1. GaAs, O substituting for As, charge 0, spin 1/2, about C3v symmetry, nucleus: As with 4 Ga at 2.45 to 2.46 Å, 10.08 Å from the atom with the most spin, mean of 3 alike: PBEsol on HSE06 geometries (remark: this charge is never the stable one; the sign means little, as η is near 1) quadrupole coupling eQVzz/h of ⁷⁵As -2.59 MHz